Calculated properties

According to DFT (r2SCAN), La$_{6}$CoRuIn$_{2}$ (space group Fm$\bar{3}$m, no. 225) (remark: metallic, and in good metals electrons carry most of the heat) has a ratio of bulk modulus to shear modulus of 2.49, a longitudinal wave speed c$_{L}$ of 3.35 km/s, a speed of sound (transverse waves) of 1.71 km/s, a mean sound velocity v$_{m}$ of 1.92 km/s, a Debye temperature (Θ$_{D}$) of 182 K and a κ$_{L}$,min of 0.38 W/mK.